a free-standing (-111) film of 6 cation layers cut from monoclinic (P21/c) ZrO2, bare, doped with 2 N for O and 1 O vacancy per 44 Å² cell, dopants in the middle layers
functional: one-shot HSE06 on r²SCAN+rVV10 orbitals and geometries
remark: not checked against measurements
E_sol (NH3 in, H2O out): 2.960 eV per N

T-phase (P42/nmc) HfO2 (101) film with 6 layers of metal ions and vacuum on both sides, indexed on a 3.6 × 3.6 × 5.2 Å cell, bare, doped with 2 N for O and 1 O vacancy per 45 Å² cell, dopants in the middle layers
functional: r²SCAN on r²SCAN+rVV10 geometries
remark: not checked against measurements; the doped film is only metastable
E_sol (NH3 in, H2O out): 2.913 eV per N
unsigned change in vacuum-level step relative to the undoped film: 0.34 eV